According to r2SCAN, a (100) slab of Fe<sub>7</sub>Sn<sub>8</sub> in P2/m (a half layer of Fe termination above Sn) has a γ<sub>surf</sub> of 0.89 J/m^2.
At the r2SCAN+rVV10 level, a (10-1) slab of KNbPdTe<sub>3</sub> in P2<sub>1</sub>/m (PdTe termination above Te) shows a γ<sub>surf</sub> of 0.50 J/m^2.
According to r2SCAN, a (100) slab of MgHf<sub>2</sub>Zn<sub>3</sub> in P4/mmm (a half layer of Zn termination above MgHf<sub>2</sub>) has a γ<sub>surf</sub> of 1.69 J/m^2.
According to r2SCAN, a (011) slab of Sc<sub>3</sub>SeS<sub>2</sub> in Immm (a half layer of Se termination above Sc) has a γ<sub>surf</sub> of 0.84 J/m^2.
According to r2SCAN, a (001) slab of BaSr<sub>2</sub>Ga<sub>4</sub> in Immm (Sr termination above Ga) has a γ<sub>surf</sub> of 0.43 J/m^2.
At the r2SCAN+U level, a (110) slab of Mn<sub>2</sub>SiO<sub>4</sub> in Pnma (2 O termination above SiO) shows a γ<sub>surf</sub> of 1.30 J/m^2.
According to r2SCAN+U, a (001) slab of Ba<sub>4</sub>Mn<sub>3</sub>O<sub>10</sub> in Cmce (a half layer of O termination above BaMnO<sub>2</sub>, Ba, 2 O, Mn, 2 O, Ba, BaMnO<sub>2</sub>, 2 O and Mn) has a γ<sub>surf</sub> of 0.90 J/m^2.
At the r2SCAN+rVV10 level, a (100) slab of rock-salt ScBi in Fm-3m (ScBi termination above ScBi) shows a γ<sub>surf</sub> of 0.68 J/m^2.
According to r2SCAN, a (101) slab of NaPrTiO<sub>4</sub> in P4/nmm (O termination above Pr) has a γ<sub>surf</sub> of 1.03 J/m^2.
According to r2SCAN, a (110) slab of Tb<sub>2</sub>MgGe<sub>2</sub> in P4/mbm (a half layer of Mg termination above Tb) has a γ<sub>surf</sub> of 1.41 J/m^2.
According to r2SCAN, a (001) slab of LaAg<sub>2</sub>Si<sub>2</sub> in I4/mmm (a half layer of Ag termination above Si) has a γ<sub>surf</sub> of 1.29 J/m^2.
At the r2SCAN+rVV10 level, the (11-20) surface of Ge3TeSe2 in P3m1 (ending in Ge3TeSe2 over Ge3TeSe2) shows a γ<sub>surf</sub> of 0.46 J/m^2.
According to r2SCAN, a (10-11) slab of Sc<sub>4</sub>N<sub>3</sub> in R-3m (Sc termination above N, Sc, Sc, N and N) has a γ<sub>surf</sub> of 2.45 J/m^2.
At the r2SCAN level, a (10-14) slab of Ti<sub>2</sub>AlN in R-3m (Ti termination above AlN) shows a γ<sub>surf</sub> of 1.59 J/m^2.
According to r2SCAN+U, a (01-12) slab of delafossite AgFeO<sub>2</sub> in R-3m (O termination above AgFe) has a γ<sub>surf</sub> of 0.76 J/m^2.
At the r2SCAN+rVV10 level, a (100) slab of SiSeS in C2/m (Se termination above S) shows a γ<sub>surf</sub> of 0.12 J/m^2.